compound & space group & case & method & remark & result & experiment \\
\hline
Zr3S3Se2Te & Cm & - & HSE06+D3 & - & theoretical minimum direct energy gap 0.763 eV & - \\
WMoSSe3 & P21/m & sheet, 1 layer & rev-vdW-DF2 & - & theoretical minimum direct energy gap 1.610 eV & - \\
Fr2VOF5 & I4mm & - & HISS+SOC & - & theoretical minimum direct energy gap 5.641 eV & - \\
Sr3SSe2 & P-3m1 & (11-20) facet, 8.7 Å thin film & DFT-HSE06 & - & theoretical minimum direct energy gap 2.849 eV & - \\
In2AlPSb2 & I-4m2 & (100) facet, 4.4 Å thin film & HISS+SOC & - & theoretical minimum direct energy gap 1.714 eV & - \\
SrGaAlSe4 & P4/nbm & (101) facet, 9.6 Å thin film & DFT-PBEsol & - & theoretical minimum direct energy gap 1.938 eV & - \\
CdGa4Bi4S & R3m & (010) facet, 6.6 Å thin film & HISS & - & theoretical minimum direct energy gap 1.087 eV & - \\
Cs2KRhCl6 & Fm-3m & - & HISS+SOC & - & theoretical minimum direct energy gap 4.296 eV; mh* (harmonic average over directions) 4.531 m_0 & - \\
Lu2ZrO5 & - & (001) slab, ~11 Å thick, indexed on the ordered crystal's axes, outermost Lu replaced by Sc & MS1 & - & theoretical minimum direct energy gap 3.811 eV & - \\
CdHg3Se2Te2 & R3m & (11-20) surface, 6.7 Å film & DFT (LDA) & - & theoretical minimum direct energy gap 0.886 eV & - \\
ordered Ge0.75Si0.25 & I-42d & (110) facet, H-capped slab of thickness 11.9 Å & DFT-PBEsol & - & theoretical minimum direct energy gap 0.893 eV & - \\
Cu2SnS3 & Fdd2 & - & HISS & - & theoretical minimum direct energy gap 0.973 eV & - \\
Cd2OSe & Cmc21 & (100) facet, 9.3 Å thin film & DFT (LDA) & - & theoretical minimum direct energy gap 0.663 eV & - \\
AgNbSe3 & Cmcm & (100) surface, 3.5 Å film & DFT-r2SCAN & - & theoretical minimum direct energy gap 0.972 eV & - \\
Ga5P3As2 & Imm2 & (100) surface, 7.8 Å film & mTASK & - & theoretical minimum direct energy gap 2.091 eV & GaP0.6As0.4 (alloy, F-43m): smallest direct gap = 2.16 eV (polycrystal, 1e+17 carriers per cm³, 300 K, electroreflectance) \\
In2STe2 & Imm2 & (100) surface, 4.4 Å film & r2SCAN+D4 & - & theoretical minimum direct energy gap 1.914 eV & - \\
Ag2GeTe3 & Cc & (010) facet, 20.0 Å thin film & HSEsol+SOC & - & theoretical minimum direct energy gap 0.543 eV & - \\
CsNaZnS2 & - & (001) slab, ~8 Å thick, indexed on the ordered crystal's axes, outermost S replaced by Se & HSEsol & - & theoretical minimum direct energy gap 2.851 eV & - \\
BaThSb2 & R-3m & (11-20) facet, 9.2 Å thin film & DFT-HSE06 & - & theoretical minimum direct energy gap 0.947 eV & - \\
YSeO3F & P21/m & - & HISS & - & theoretical minimum direct energy gap 6.374 eV & - \\
Cs2GeBr6 & Fm-3m & (111) facet, 12.3 Å thin film & HISS+SOC & - & theoretical minimum direct energy gap 2.661 eV & - \\
monoclinic AlNbO4 & C2/m & - & DFT (LDA) & - & theoretical minimum direct energy gap 3.827 eV & - \\
P2WO8 & P-3m1 & - & DFT-PBEsol & - & theoretical minimum direct energy gap 1.713 eV & - \\
BaZnTiSe4 & P4/nbm & (100) facet, 16.3 Å thin film & DFT-PBEsol & - & theoretical minimum direct energy gap 1.837 eV & - \\
AsS2 & C2 & - & HSE06+D3 & - & theoretical minimum direct energy gap 3.115 eV; mh* (harmonic average over directions) 0.752 m_0 & - \\
RbNa2Bi & Pmmn & (100) facet, 10.9 Å thin film & HISS & - & theoretical minimum direct energy gap 0.823 eV & - \\
PtSSe & C2/m & sheet, 4 layers & rVV10 & - & theoretical minimum direct energy gap 0.539 eV & - \\
Cu2SiSeTe2 & Cmc21 & (010) facet, 10.5 Å thin film & DFT-HSE06 & - & theoretical minimum direct energy gap 0.522 eV & - \\
Hf2TiSe6 & P-31m & - & HSE06+D3 & - & theoretical minimum direct energy gap 1.422 eV & - \\
PbSnSSe & R3m & (11-20) facet, 6.3 Å thin film & DFT-HSE06 & doubtful: the cells may differ in a second way, such as a distortion that only some of them made, so their differences needn't come from the stated change & theoretical minimum direct energy gap 1.093 eV & - \\
ScClI2 & C2/m & nanosheet, layer number N = 1 & HISS & - & theoretical minimum direct energy gap 3.947 eV & - \\
AgBiSF2 & Cmcm & (100) facet, 7.6 Å thin film & HISS+SOC & - & theoretical minimum direct energy gap 3.924 eV & - \\